Relaxed structures from a DFT study of MeOH adsorbed on Ge(100)-(2×1), with one SH and one H on each dimer, and every SH on the same side of the row

They can include metastable forms and reference structures, such as a clean host or a free molecule. Learned potentials proposed many of the starting structures, and made any amorphous part.

A slab (CGe56H28OS4), relaxed in r2SCAN+rVV10 with the first 32 atoms held:
90
Lattice="11.3135 0 0 0 11.3135 0 0 0 29" pbc="T T F"
H 3.677 0.849 5.008
H 9.332 0.846 5.002
H 4.809 1.98 5.006
H 10.468 1.982 5.001
H 0.847 3.673 5.001
H 6.505 3.678 5.008
H 1.982 4.81 5.002
H 7.637 4.81 5.006
H 3.675 6.502 5
H 9.333 6.506 5.008
H 4.812 7.638 5.001
H 10.465 7.64 5.005
H 0.85 9.334 5.009
H 6.503 9.33 5.001
H 1.98 10.467 5.006
H 7.641 10.466 5
Ge 2.828 0 5.938
Ge 8.485 0 5.938
Ge 0 2.828 5.938
Ge 5.657 2.828 5.938
Ge 2.828 5.657 5.938
Ge 8.485 5.657 5.938
Ge 0 8.485 5.938
Ge 5.657 8.485 5.938
Ge 1.414 1.414 7.353
Ge 7.071 1.414 7.353
Ge 4.243 4.243 7.353
Ge 9.899 4.243 7.353
Ge 1.414 7.071 7.353
Ge 7.071 7.071 7.353
Ge 4.243 9.899 7.353
Ge 9.899 9.899 7.353
Ge 11.296 0.021 8.764
Ge 2.807 2.845 8.761
Ge 8.509 2.806 8.756
Ge 0.023 5.632 8.756
Ge 5.634 5.683 8.761
Ge 2.848 8.467 8.758
Ge 8.459 8.508 8.759
Ge 5.676 11.293 8.757
Ge 4.241 1.408 10.092
Ge 7.074 4.242 10.079
Ge 9.899 7.069 10.077
Ge 1.423 9.904 10.096
Ge 9.901 1.416 10.254
Ge 1.413 4.238 10.252
Ge 4.237 7.078 10.254
Ge 7.064 9.902 10.253
Ge 5.666 2.824 11.441
Ge 8.498 5.646 11.444
Ge 0.004 8.476 11.439
Ge 2.849 11.299 11.479
Ge 8.472 0.012 11.704
Ge 0 2.828 11.72
Ge 2.817 5.663 11.703
Ge 5.64 8.501 11.72
Ge 1.503 1.336 13.01
Ge 6.972 1.483 13.01
Ge 4.311 4.161 12.975
Ge 9.826 4.323 13.021
Ge 7.148 6.998 12.973
Ge 1.33 7.151 13.003
Ge 9.967 9.82 12.97
Ge 4.169 9.98 13.073
Ge 6.206 5.108 14.217
Ge 9.012 7.958 14.236
Ge 0.521 10.769 14.24
Ge 5.137 0.538 14.328
Ge 3.358 2.321 14.281
Ge 7.967 3.332 14.261
Ge 10.792 6.184 14.279
Ge 2.298 8.981 14.303
H 5.633 0.212 15.736
H 8.3 2.999 15.723
H 11.148 5.837 15.732
H 2.607 8.521 15.729
H 4.952 6.616 16.13
S 2.607 3.1 16.248
S 11.2 0.245 16.262
S 8.412 8.719 16.265
H 3.66 3.93 16.427
S 5.779 5.587 16.393
H 7.805 7.57 16.631
O 3.11 11.014 16.598
H 2.209 0.035 16.729
H 10.723 10.381 16.711
H 4.769 10.648 17.715
C 3.827 11.187 17.814
H 4.04 0.93 18.005
H 3.276 10.772 18.663

A slab (CGe56H28OS4), relaxed in r2SCAN+rVV10 with the first 32 atoms held:
90
Lattice="11.3135 0 0 0 11.3135 0 0 0 29" pbc="T T F"
H 3.677 0.849 5.008
H 9.332 0.846 5.002
H 4.809 1.98 5.006
H 10.468 1.982 5.001
H 0.847 3.673 5.001
H 6.505 3.678 5.008
H 1.982 4.81 5.002
H 7.637 4.81 5.006
H 3.675 6.502 5
H 9.333 6.506 5.008
H 4.812 7.638 5.001
H 10.465 7.64 5.005
H 0.85 9.334 5.009
H 6.503 9.33 5.001
H 1.98 10.467 5.006
H 7.641 10.466 5
Ge 2.828 0 5.938
Ge 8.485 0 5.938
Ge 0 2.828 5.938
Ge 5.657 2.828 5.938
Ge 2.828 5.657 5.938
Ge 8.485 5.657 5.938
Ge 0 8.485 5.938
Ge 5.657 8.485 5.938
Ge 1.414 1.414 7.353
Ge 7.071 1.414 7.353
Ge 4.243 4.243 7.353
Ge 9.899 4.243 7.353
Ge 1.414 7.071 7.353
Ge 7.071 7.071 7.353
Ge 4.243 9.899 7.353
Ge 9.899 9.899 7.353
Ge 11.288 0.022 8.761
Ge 2.808 2.849 8.758
Ge 8.506 2.807 8.759
Ge 0.02 5.637 8.758
Ge 5.637 5.677 8.76
Ge 2.847 8.466 8.758
Ge 8.464 8.509 8.76
Ge 5.68 11.291 8.758
Ge 4.248 1.417 10.085
Ge 7.071 4.24 10.088
Ge 9.901 7.076 10.088
Ge 1.409 9.899 10.089
Ge 1.412 4.239 10.246
Ge 4.244 7.075 10.247
Ge 9.889 1.407 10.257
Ge 7.076 9.905 10.255
Ge 8.488 5.658 11.449
Ge 2.835 11.31 11.443
Ge 5.679 2.807 11.457
Ge 11.312 8.485 11.464
Ge 8.475 0.004 11.735
Ge 11.304 2.826 11.703
Ge 2.827 5.658 11.694
Ge 5.658 8.492 11.705
Ge 1.497 1.344 12.986
Ge 4.321 4.165 12.968
Ge 9.823 4.32 13.001
Ge 7.156 7.01 13.002
Ge 1.342 7.136 13.003
Ge 9.969 9.823 13.025
Ge 4.176 9.988 13.001
Ge 6.989 1.479 13.056
Ge 3.348 2.322 14.248
Ge 6.204 5.113 14.226
Ge 0.573 10.765 14.237
Ge 5.106 0.533 14.287
Ge 7.971 3.352 14.267
Ge 10.807 6.16 14.268
Ge 9.041 7.936 14.277
Ge 2.332 8.987 14.251
H 5.399 0.149 15.739
O 8.314 0.207 15.686
H 9.267 0.397 15.695
H 8.335 3.086 15.734
H 11.16 5.8 15.719
H 2.678 8.644 15.71
H 5.063 6.624 16.209
S 2.65 2.969 16.276
S 0.155 0.115 16.356
H 3.671 3.84 16.443
S 5.782 5.505 16.413
S 8.564 8.499 16.399
H 10.94 10.241 16.724
H 8.478 7.214 16.797
C 7.855 0.412 17.019
H 7.484 1.434 17.158
H 7.043 11.025 17.213
H 8.652 0.224 17.744
